1. Zn₂AuGe (F4̄3m, no. 216): r2SCAN E_form 0.22 eV/atom